DFT results

- LaRuRhAs<sub>2</sub> (I-4m2, No. 119), neutral La monovacancy (VLa), 25-atom host supercell, chemical potentials taken from the elemental phases: DFT-HSE06 (remark: doubtful: it includes the strain energy of another functional's geometry) formation energy 3.62 eV
- AlSiTe (R-3m, No. 166), nanosheet, 2-layer-thick film: r2SCAN+SOC calculated smallest direct gap 1.786 eV
- ordered ScSe<sub>0.5</sub>S<sub>0.5</sub> (P6<sub>3</sub>/mmc, No. 194), Cl substitutional on Se (ClSe), 1 in every 8 substituted: rev-vdW-DF2 (remark: doubtful: it includes the strain energy of another functional's geometry) substitution energy 0.59 eV
- Ba<sub>2</sub>F<sub>5</sub> (Ibam, No. 72): DFT-HSE06 formation energy -3.27 eV/atom